DFT results

trigonal AlN₄NbW₂ (space group P3m1, #156) was studied in DFT-PBEsol (remark: doubtful: the cell is unstable against strain in DFT), where its elastic stiffness c11 equals 261.7 GPa, its elastic stiffness c12 equals 252.1 GPa, its elastic stiffness c13 equals 202.4 GPa, its elastic stiffness c33 equals 576.1 GPa and its elastic stiffness c44 equals -14.71 GPa.
Within DFT-PBEsol, tetragonal FeGe₃Ir₄ (space group P4/mmm, #123) (remark: doubtful: the cell is unstable against strain in DFT) is found to have an elastic stiffness c11 of 160.6 GPa, an elastic stiffness c12 of 353.0 GPa, an elastic stiffness c13 of 181.9 GPa, an elastic stiffness c33 of 366.0 GPa and an elastic stiffness c44 of 47.67 GPa.
Within PET-MAD-S 1.6 (machine-learned potential), trigonal AgLaSb₂Zn (space group P3m1, #156) (remark: doubtful: the cell is unstable against strain in DFT) is found to have an elastic stiffness c11 of 98.43 GPa, an elastic stiffness c12 of 40.87 GPa, an elastic stiffness c13 of 37.30 GPa, an elastic stiffness c33 of 84.12 GPa and an elastic stiffness c44 of -0.50 GPa.
Within PET-OMat-S (machine-learned potential), cubic Ag₃KSe₄Sn (space group P4̄3m, #215) is found to have an elastic stiffness c11 of 25.96 GPa, an elastic stiffness c12 of 17.33 GPa and an elastic stiffness c44 of -0.11 GPa.
tetragonal Ga₂Ge₂Lu (space group I4/mmm, #139) was studied in DFT-PBEsol (remark: doubtful: the cell is unstable against strain in DFT), where its elastic stiffness c11 equals 95.86 GPa, its elastic stiffness c12 equals 76.90 GPa, its elastic stiffness c13 equals 53.10 GPa, its elastic stiffness c33 equals 126.1 GPa and its elastic stiffness c44 equals -2.20 GPa.
rhombohedral AuH₃Sr (space group R3m, #160) was studied in SG4 (remark: doubtful: the cell is unstable against strain in DFT), where its elastic stiffness c11 equals 81.71 GPa, its elastic stiffness c12 equals 29.69 GPa, its elastic stiffness c13 equals 20.36 GPa, its elastic stiffness c33 equals 41.25 GPa and its elastic stiffness c44 equals -1.16 GPa.
rhombohedral AlNiSr₂ (space group R3m, #160) was studied in PET-OMat-S (machine-learned potential), where its elastic stiffness c11 equals 35.51 GPa, its elastic stiffness c12 equals 17.80 GPa, its elastic stiffness c13 equals -13.16 GPa, its elastic stiffness c33 equals -49.02 GPa and its elastic stiffness c44 equals -26.61 GPa.
rhombohedral GdLiO₂ (space group R3̄m, #166) was studied in SevenNet-0 (machine-learned potential), where its elastic stiffness c11 equals 159.3 GPa, its elastic stiffness c12 equals 59.07 GPa, its elastic stiffness c13 equals 43.73 GPa, its elastic stiffness c33 equals 189.4 GPa and its elastic stiffness c44 equals -2.29 GPa.
Within MACE-MPA-0 (machine-learned potential), tetragonal CuLuO₂Y (space group I4mm, #107) is found to have an elastic stiffness c11 of 105.7 GPa, an elastic stiffness c12 of 33.10 GPa, an elastic stiffness c13 of 14.46 GPa, an elastic stiffness c33 of 48.90 GPa and an elastic stiffness c44 of -8.57 GPa.
face-centered cubic titanium was studied in PET-OMAD-S (machine-learned potential), where its elastic stiffness c11 equals 87.37 GPa, its elastic stiffness c12 equals 103.5 GPa, its elastic stiffness c44 equals 50.33 GPa and its frequency of the highest optical mode at Γ in the computed cell equals 190.2 cm^-1.
cubic Al₂InSn (space group Fm3̄m, #225) was studied in DFT-PBEsol, where its elastic stiffness c11 equals 47.95 GPa, its elastic stiffness c12 equals 60.65 GPa, its elastic stiffness c44 equals 13.99 GPa, its Drude plasma energy ħω_p averaged over directions equals 11.44 eV and its orientation-averaged ρλ product equals 5.801 10⁻¹⁶ Ω m².
NbRhNi (space group I4mm) was studied in PET-OMat-S (machine-learned potential), where its elastic stiffness c11 equals 219.8 GPa, its elastic stiffness c12 equals 230.9 GPa, its elastic stiffness c13 equals 148.8 GPa, its elastic stiffness c33 equals 321.7 GPa and its elastic stiffness c44 equals 72.13 GPa.
tetragonal Fe₂MnNi₃ (space group P4/mmm, #123) was studied in DFT-PBEsol (remark: doubtful: the cell is unstable against strain in DFT), where its elastic stiffness c11 equals 159.8 GPa, its elastic stiffness c12 equals 261.5 GPa, its elastic stiffness c13 equals 152.3 GPa, its elastic stiffness c33 equals 266.9 GPa and its elastic stiffness c44 equals 103.7 GPa.
Within PET-MAD-S 1.6 (machine-learned potential), LiNa3I4 (space group I-42m) is found to have an elastic stiffness c11 of 12.85 GPa, an elastic stiffness c12 of 12.38 GPa, an elastic stiffness c13 of 12.52 GPa, an elastic stiffness c33 of 12.46 GPa, an elastic stiffness c44 of 1.45 GPa and a frequency of the highest optical mode at Γ in the computed cell of 274.1 cm^-1.
Within rVV10, rhombohedral BaO₄Sb₂ (space group R3̄m, #166) (remark: doubtful: the cell is unstable against strain in DFT) is found to have an elastic stiffness c11 of 84.78 GPa, an elastic stiffness c12 of 90.18 GPa, an elastic stiffness c13 of 25.09 GPa, an elastic stiffness c33 of 53.75 GPa and an elastic stiffness c44 of -4.25 GPa.
CsNaHgF6 (space group P312) was studied in DFT-PBEsol (remark: doubtful: the cell is unstable against strain in DFT), where its elastic stiffness c11 equals -67.40 GPa, its elastic stiffness c12 equals 113.3 GPa, its elastic stiffness c13 equals 13.87 GPa, its elastic stiffness c33 equals 23.85 GPa, its elastic stiffness c44 equals 5.52 GPa and its Voigt–Reuss–Hill shear modulus equals 5.99 GPa.
Within DFT-PBEsol, tetragonal F₅InK₂ (space group P4/mmm, #123) (remark: doubtful: the cell is unstable against strain in DFT) is found to have an elastic stiffness c11 of 31.47 GPa, an elastic stiffness c12 of 4.12 GPa, an elastic stiffness c13 of 6.80 GPa, an elastic stiffness c33 of 111.3 GPa and an elastic stiffness c44 of -6.92 GPa.
tetragonal GeTaW (space group P4/nmm, #129) was studied in DFT-PBEsol (remark: doubtful: the cell is unstable against strain in DFT), where its elastic stiffness c11 equals 215.5 GPa, its elastic stiffness c12 equals 300.1 GPa, its elastic stiffness c13 equals 145.1 GPa, its elastic stiffness c33 equals 439.5 GPa and its elastic stiffness c44 equals 52.79 GPa.
Lu2NBi (space group P4/nmm) was studied in MACE-MPA-0 (machine-learned potential), where its elastic stiffness c11 equals 84.22 GPa, its elastic stiffness c12 equals 119.2 GPa, its elastic stiffness c13 equals 5.88 GPa, its elastic stiffness c33 equals 121.1 GPa and its elastic stiffness c44 equals 9.34 GPa.
Within DFT-PBEsol, tetragonal Mo₂Si₂TiZr (space group P4mm, #99) (remark: doubtful: the cell is unstable against strain in DFT) is found to have an elastic stiffness c11 of 201.9 GPa, an elastic stiffness c12 of 244.8 GPa, an elastic stiffness c13 of 96.14 GPa, an elastic stiffness c33 of 371.8 GPa and an elastic stiffness c44 of 73.27 GPa.
Cd2Al (space group P-62m) was studied in PET-OMAD-S (machine-learned potential), where its elastic stiffness c11 equals 52.96 GPa, its elastic stiffness c12 equals 62.81 GPa, its elastic stiffness c13 equals 57.79 GPa, its elastic stiffness c33 equals 79.96 GPa and its elastic stiffness c44 equals -0.80 GPa.
SnGeP2 (space group I-42d) was studied in DFT-PBEsol (remark: doubtful: the cell is unstable against strain in DFT), where its elastic stiffness c11 equals 95.16 GPa, its elastic stiffness c12 equals 49.80 GPa, its elastic stiffness c13 equals 34.02 GPa, its elastic stiffness c33 equals 38.70 GPa and its elastic stiffness c44 equals 19.61 GPa.
Within MACE-MPA-0 (machine-learned potential), trigonal LuO₆Sc₃ (space group P3m1, #156) is found to have an elastic stiffness c11 of 277.7 GPa, an elastic stiffness c12 of 147.9 GPa, an elastic stiffness c13 of 112.2 GPa, an elastic stiffness c33 of 198.1 GPa and an elastic stiffness c44 of 91.54 GPa.
rhombohedral ClCsF₂ (space group R3̄m, #166) was studied in PET-MAD-S 1.6 (machine-learned potential), where its elastic stiffness c11 equals 23.98 GPa, its elastic stiffness c12 equals 14.82 GPa, its elastic stiffness c13 equals 10.91 GPa, its elastic stiffness c33 equals 8.90 GPa and its elastic stiffness c44 equals -2.90 GPa.
tetragonal Ag₃TaTi₄ (space group P4/mmm, #123) was studied in EAM (force field), where its elastic stiffness c11 equals 180.8 GPa, its elastic stiffness c12 equals 44.90 GPa, its elastic stiffness c13 equals 90.58 GPa, its elastic stiffness c33 equals 128.6 GPa and its elastic stiffness c44 equals 45.89 GPa.
tetragonal BLiN₂Na₂ (space group I4/mmm, #139) was studied in PET-OMAD-S (machine-learned potential) (remark: doubtful: the cell is unstable against strain in DFT), where its elastic stiffness c11 equals 68.28 GPa, its elastic stiffness c12 equals 23.76 GPa, its elastic stiffness c13 equals 40.33 GPa, its elastic stiffness c33 equals 151.1 GPa and its elastic stiffness c44 equals -83.85 GPa.
trigonal Al₂BiInP₂ (space group P3m1, #156) was studied in PET-OMAD-S (machine-learned potential), where its elastic stiffness c11 equals 75.25 GPa, its elastic stiffness c12 equals 45.30 GPa, its elastic stiffness c13 equals 40.98 GPa, its elastic stiffness c33 equals 74.85 GPa and its elastic stiffness c44 equals -35.77 GPa.
Within PET-OMAD-S (machine-learned potential), InSnBi (space group F-43m) is found to have an elastic stiffness c11 of 41.76 GPa, an elastic stiffness c12 of 44.06 GPa and an elastic stiffness c44 of -2.60 GPa.
tetragonal As₂CaGe (space group I4̄2d, #122) was studied in PET-OMat-S+D3(BJ) (machine-learned potential) (remark: doubtful: the cell is unstable against strain in DFT), where its elastic stiffness c11 equals 117.4 GPa, its elastic stiffness c12 equals 46.73 GPa, its elastic stiffness c13 equals 31.83 GPa, its elastic stiffness c33 equals 32.82 GPa and its elastic stiffness c44 equals 10.98 GPa.
Within PET-MAD-S 1.6 (machine-learned potential), tetragonal BBa₃N₃ (space group P4/mmm, #123) (remark: doubtful: the cell is unstable against strain in DFT) is found to have an elastic stiffness c11 of 98.60 GPa, an elastic stiffness c12 of 31.17 GPa, an elastic stiffness c13 of 35.67 GPa, an elastic stiffness c33 of 125.7 GPa and an elastic stiffness c44 of -4.02 GPa.
Within SevenNet-l3i5 (machine-learned potential), cubic F₆In₂Pd (space group Fm3̄m, #225) is found to have an elastic stiffness c11 of 26.22 GPa, an elastic stiffness c12 of 10.57 GPa and an elastic stiffness c44 of -1.91 GPa.
rhombohedral LiN₃ (lithium azide) (space group R3̄m, #166) was studied in PET-OMAD-S (machine-learned potential) (remark: doubtful: the cell is unstable against strain in DFT), where its elastic stiffness c11 equals 48.19 GPa, its elastic stiffness c12 equals 13.55 GPa, its elastic stiffness c13 equals 16.63 GPa, its elastic stiffness c33 equals 156.3 GPa and its elastic stiffness c44 equals -18.09 GPa.